fcc Cu(110) on a tetragonal CdSnP₂(101) substrate, coincidence cell 3
functional: r²SCAN+rVV10 with HSE06 band edges
remark: this method failed a lab check: a barrier's change between two metals on one substrate
Ec − EF at the interface: 0.404 eV
EF − Ev at the interface: 0.795 eV

cubic ZrMo₂(100) on a hexagonal MgTe(112̄0) substrate
functional: r²SCAN+rVV10 with HSE06 band edges
remark: this method failed a lab check: a barrier's change between two metals on one substrate
Ec − EF at the interface: 0.826 eV
EF − Ev at the interface: 2.29 eV

cubic Nb₃Sn(100) on an orthorhombic GeAsSe(001) substrate
functional: r²SCAN+rVV10 with HSE06 band edges
remark: this method failed a lab check: a barrier's change between two metals on one substrate
Ec − EF at the interface: 1.65 eV
EF − Ev at the interface: 0.632 eV

Fm-3m Pt(110) on F-43m ZnS(110)
functional: r²SCAN+rVV10 with HSE06 band edges
remark: this method failed a lab check: a barrier's change between two metals on one substrate
Ec − EF at the interface: 1.30 eV
EF − Ev at the interface: 2.11 eV
experiment: Pt on ZnS: Schottky barrier for electrons 1.84 eV (298 K, vacuum-cleaved surface, photoresponse)

fcc Ag(111) on a monoclinic ScAl₃N₄(010) [wurtzite (11-20)] substrate
functional: r²SCAN+rVV10 with HSE06 band edges
remark: this method failed a lab check: a barrier's change between two metals on one substrate
Ec − EF at the interface: 2.59 eV
EF − Ev at the interface: 2.45 eV

VTe₂–1L-phosphorene interface
functional: r²SCAN+rVV10 with HSE06 band edges
remark: this method failed a lab check: a barrier's change between two contacts, against spectra
Ec − EF at the interface: 0.938 eV
EF − Ev at the interface: 0.579 eV

CoAl(110) on Al-ended LiAlO2(101) (γ-LiAlO2 structure)
functional: r²SCAN+rVV10 with HSE06 band edges
Ec − EF at the interface: 2.86 eV

Bi(011̄2)–1L-GeSe interface
functional: r²SCAN+rVV10 with HSE06 band edges
remark: this method failed a lab check: a barrier's change between two contacts, against spectra
Ec − EF at the interface: 1.02 eV
EF − Ev at the interface: 0.850 eV

Fm-3m NbN(100) on Pnnm PtO2(110)
functional: r²SCAN+rVV10 with HSE06 band edges
remark: this method failed a lab check: a barrier's change between two metals on one substrate
Ec − EF at the interface: 1.00 eV
EF − Ev at the interface: 1.11 eV

cubic ZrRu(110) on an orthorhombic Ta₃N₅(001) substrate
functional: r²SCAN+rVV10 with HSE06 band edges
remark: this method failed a lab check: a barrier's change between two metals on one substrate
Ec − EF at the interface: -0.0732 eV
EF − Ev at the interface: 2.31 eV

hexagonal WN(101̄0) on an orthorhombic Sc₂Te₃(001) substrate
functional: r²SCAN+rVV10 with HSE06 band edges
remark: this method failed a lab check: a barrier's change between two metals on one substrate
Ec − EF at the interface: 0.777 eV
EF − Ev at the interface: -0.448 eV

fcc Ag(110) on an anti-bixbyite Mg₃P₂(110) substrate, coincidence cell 2
functional: r²SCAN+rVV10 with HSE06 band edges
remark: this method failed a lab check: a barrier's change between two metals on one substrate
Ec − EF at the interface: 0.648 eV
EF − Ev at the interface: 1.58 eV

orthorhombic Nb₂B₃(010) on a cubic CdS(110) substrate
functional: r²SCAN+rVV10 with HSE06 band edges
remark: this method failed a lab check: a barrier's change between two metals on one substrate
Ec − EF at the interface: 0.0268 eV
EF − Ev at the interface: 2.08 eV

Fm-3m Au(111) on C2/c Ba2ZnO3(010)
functional: r²SCAN+rVV10 with HSE06 band edges
remark: this method failed a lab check: a barrier's change between two metals on one substrate
Ec − EF at the interface: 3.63 eV
EF − Ev at the interface: 0.840 eV

hexagonal Zr(0001) on a perovskite LaRhO₃(110) substrate
functional: r²SCAN+rVV10 with HSE06 band edges
remark: this method failed a lab check: a barrier's change between two metals on one substrate
Ec − EF at the interface: 0.341 eV
EF − Ev at the interface: 1.81 eV

tetragonal Nb₃Si₂(100) on a scheelite CaWO₄(101) substrate
functional: r²SCAN+rVV10 with HSE06 band edges
remark: this method failed a lab check: a barrier's change between two metals on one substrate
Ec − EF at the interface: 0.597 eV
EF − Ev at the interface: 4.98 eV

orthorhombic NiSi(001) on an orthorhombic Zr₃N₄(101) substrate
functional: r²SCAN+rVV10 with HSE06 band edges
remark: this method failed a lab check: a barrier's change between two metals on one substrate
Ec − EF at the interface: 0.249 eV
EF − Ev at the interface: 1.71 eV

monolayer SnSe2 on Rh(111)
functional: r²SCAN+rVV10 with HSE06 band edges
remark: the sheet didn't stay whole; this method failed a lab check: a barrier's change between two contacts, against spectra
Ec − EF at the interface: 0.0794 eV
EF − Ev at the interface: 1.36 eV

cubic LaRh₂(110) on an α-SrTa₂O₆(100) substrate
functional: r²SCAN+rVV10 with HSE06 band edges
remark: this method failed a lab check: a barrier's change between two metals on one substrate
Ec − EF at the interface: 0.341 eV
EF − Ev at the interface: 4.46 eV

fcc Pd(100) on an orthorhombic InVO₄(010) substrate, coincidence cell 2
functional: r²SCAN+rVV10 with HSE06 band edges
remark: this method failed a lab check: a barrier's change between two metals on one substrate
Ec − EF at the interface: 1.87 eV
EF − Ev at the interface: 2.78 eV

cubic CoSi₂(111) on a trigonal SnSe₂(0001) substrate
functional: r²SCAN+rVV10 with HSE06 band edges
remark: this method failed a lab check: a barrier's change between two metals on one substrate
Ec − EF at the interface: 0.186 eV
EF − Ev at the interface: 1.08 eV

P4/nmm ZrSiS(001) on P-3m1 Ge2As2Te5(0001), fit 2
functional: r²SCAN+rVV10 with HSE06 band edges
remark: this method failed a lab check: a barrier's change between two metals on one substrate
Ec − EF at the interface: 0.237 eV
EF − Ev at the interface: 0.215 eV

cubic SrHg(110) on a cubic SrF₂(110) substrate
functional: r²SCAN+rVV10 with HSE06 band edges
remark: this method failed a lab check: a barrier's change between two metals on one substrate
Ec − EF at the interface: 1.12 eV
EF − Ev at the interface: 7.95 eV

P63/mmc Ti3Al(10-10) on Fm-3m BaS(100)
functional: r²SCAN+rVV10 with HSE06 band edges
remark: this method failed a lab check: a barrier's change between two metals on one substrate
Ec − EF at the interface: 0.209 eV
EF − Ev at the interface: 2.86 eV